First-principles data

## Ta5Mn4Rh [P4/mmm]
r²SCAN results
remark: doubtful: two programs disagree under PBEsol
lattice constant c: 15.57 Å

## Hf5C4O [Immm]
r²SCAN results
remark: doubtful: two programs disagree under PBEsol
lattice constant c: 16.43 Å

## KPtO6I [P312]
GGA-PBEsol results
lattice constant c: 5.996 Å
density: 5.415 g/cm³

## Co4NiCu3 [R-3m], under biaxial strain of -0.5% in the (10-10) plane
GGA-PBEsol results
lattice constant c: 12.07 Å
density: 9.437 g/cm³
mean distance to the nearest neighbour: 2.463 Å
shortest distance from Co to its first shell of neighbours: 2.463 Å
longest distance from Co to its first shell of neighbours: 2.480 Å
strain normal to the (10-10) plane: 0.437 %

## Sr2Au6Sn [C2/m]
r²SCAN results
remark: doubtful
lattice constant c: 6.157 Å

## stannite Cu2CdSnS4 [I-42m], under uniaxial strain of -1% in the [100] direction
HSE results
lattice constant c: 10.95 Å
density: 4.701 g/cm³
mean distance to the nearest neighbour: 2.375 Å
shortest distance from Cu to its first shell of neighbours: 2.340 Å
longest distance from Cu to its first shell of neighbours: 2.341 Å
mean transverse strain: 0.397 %
experimental value: unstrained Cu2CdSnS4 (stannite, I-42m): a = 5.586, c = 10.834 Å (300 K); unstrained Cu2CdSnS4 (tetragonal, I-42m): density 4.77 g/cm³ (X-ray density)

## SnZnHf2O6 [R3]
r2SCAN+rVV10 results
remark: doubtful: two programs disagree under rev-vdW-DF2
lattice constant c: 18.47 Å

## P2O3 [R3m]
HSE06+D3 results
remark: doubtful: two programs disagree under rVV10
lattice constant c: 12.38 Å